DFT results

Formula	Space group	System	Method	Remark	Result
Ag2ZnF5	Cmcm	-	r²SCAN+D3(BJ)	-	electronic density of states near the Fermi level (within about 0.4 eV) 0.443 states/eV per atom
Cl2H4O2V	C2/m	point defect Cl_i×, 45-atom supercell	DFT-PBEsol	not the ground state; doubtful: the cell isn't fully relaxed	net magnetic moment of the simulation cell (spin only) 14 Bohr magnetons; maximum local spin moment 2.171 Bohr magnetons
BaSrPd2Zn2	P-3m1	neutral Pd vacancy, 24-atom cell	DFT-HSE06	-	electronic density of states near the Fermi level (within about 0.4 eV) 0.358 states/eV per atom
AtCoO6Ra	P312	(11-20) slab, d_slab = 5.2 Å	DFT-HSE06	-	computed bandgap 2.51 eV
Sc3Pd12Sb	P4/mmm	neutral Pd vacancy (site 2 of 5), 32-atom cell	r²SCAN+D3(BJ)-ATM+SOC	-	electronic density of states near the Fermi level (within about 0.4 eV) 0.442 states/eV per atom
Ag2S2SeTeY2	P1	-	DFT-PBEsol	-	heat of formation -1.21 eV atom⁻¹
Ga3S2Se	-	two-dimensional crystal	DFT-PBEsol	doubtful	ionisation energy 5.96 eV
GaSbTa6	Pm-3	point defect Nb_Ta, 1/24 substitution	DFT-r2SCAN	-	substitutional energy -0.21 eV
Fe3Ga2Si4	Cmcm	-	DFT-PBEsol	-	electronic density of states near the Fermi level (within about 0.4 eV) 0.346 states/eV per atom
FeNb2Pd	P4/mmm	point defect Ni_Fe, 25% Ni-doped	PBEsol+DMFT	-	maximum PM-phase persistent d-shell moment 0.562 Bohr magnetons; highest instantaneous on-site magnetic moment of the d electrons 1.840 Bohr magnetons
TaPd3	Pmmn	(001) surface, 9.7 Å film	MS-PBEl	-	computed bandgap 0.00 eV
BiCoLa2Zn	P4/mmm	point defect Au_Zn, 1/6 substitution	DFT-PBEsol	-	unit-cell edge length a 5.189 angstrom; cell length c 4.651 angstrom; doped-site bond distance d_avg, averaged over the 2 nearest neighbours 2.479 angstrom; lattice volume change on a per-atom basis 0.273 %